Computed values

* Sr3Zn3Ga8 in Immm, orthorhombic: r2SCAN interband contribution to ε_2 at 3 eV 16, interband contribution to ε_2 at 5 eV 4.4
* RuRh2Pt9 in P4/mmm, tetragonal: r2SCAN shortest Rh–Pt distance 2.75 angstrom, shortest Pt–Pt bond length 2.76 angstrom, shortest Ru–Pt distance 2.76 angstrom
* RbPu2F8 in C2/m, monoclinic: r2SCAN net spin moment 0.82 μB per atom
* Zr2FeGe in P21/m, monoclinic: r2SCAN electronic density of states at the Fermi level N(E_F) 0.53 per eV per atom
* NaTl2 in I4/mmm, tetragonal: r2SCAN shortest Tl–Tl bond length 3.32 angstrom, shortest Na–Tl distance 3.34 angstrom
* NaTl2V3F12 in R-3m, rhombohedral: r²SCAN+U hole effective mass m_h* in the (001) plane 4.4 m_e, m_h* (∥ c) 35 m_e
* Sr3In2As4 in Pnnm, orthorhombic: r²SCAN+rVV10 EFG V_zz (In) -3.93 ×10²¹ V/m², quadrupole asymmetry parameter for indium 0.62, magnitude of C_Q(In) 73.4 MHz, In NQR frequency ν_NQR (highest line) 11.8 MHz
* Cr2RuC in R3m, rhombohedral: r2SCAN (remark: With all its spins parallel, the crystal lies 22 meV per spin above this order in r2SCAN, which is far less than in the model. So its spins don't follow the model, and none of these values can be relied on) θ_CW -225 K
* Pt6Cu5Si in Immm: r2SCAN mean atoms-in-molecules (AIM) charge on Pt -0.56 e, mean atoms-in-molecules (AIM) charge on Cu 0.39 e, mean atoms-in-molecules (AIM) charge on Si 1.43 e
* NiIrCu2 in P4mm, 193Ir Mössbauer spectrum: r2SCAN isomer shift (IS) at the Ir site relative to Ir metal 0.40 mm/s
* Rb2KNiBr6 in P21/c, monoclinic: r²SCAN+U+rVV10 mean atomic volume 32.6 A^3/atom
* LaYRhPt in Amm2, orthorhombic: r2SCAN 5d orbital population per La atom (occupied states) 2.2, mean energy of the filled lanthanum 5d states measured from the Fermi level -2.66 eV, 4f orbital population per La atom (occupied states) 0.2, mean energy of the filled lanthanum 4f states measured from the Fermi level -2.17 eV, 4d orbital population per Y atom (occupied states) 1.8, mean energy of the filled yttrium 4d states measured from the Fermi level -2.43 eV
* CsSnICl2 in P21/m, monoclinic: r²SCAN+rVV10 shifted to the HSE06 gap computed absorption edge offset above E_g 0.14 eV, absorption threshold for vertical transitions at α = 10 μm⁻¹ 3.16 eV, absorption coefficient at 589 nm from direct transitions 0.00 per μm, ideal solar cell efficiency η (thickness L = 0.5 μm, direct absorption) 3.6 %
* Rh2PtGa2 in P-3m1: r2SCAN modulus of elasticity in shear 59.2 GPa, Young's modulus of elasticity 160 GPa, lateral contraction ratio ν 0.35, mass density 11.8 g cm⁻³, modulus of hydrostatic compression 184 GPa, universal anisotropic index 0.23
* CsFe2SnCl8 in C2/m, monoclinic, tin-119 Mössbauer spectra: r²SCAN+rVV10 Sn IS vs. CaSnO3 or SnO2 4.29 mm/s, quadrupole splitting (QS) at the Sn site 0.54 mm/s, EFG V_zz (Sn) -6.15 ×10²¹ V/m², quadrupole asymmetry parameter for tin 0.60
* Rb4YAc3O8 in R-3m, rhombohedral: r²SCAN shifted to the HSE06 gap refractive index perpendicular to the c axis at 589 nm 1.90, refractive index along the c axis at 589 nm 1.83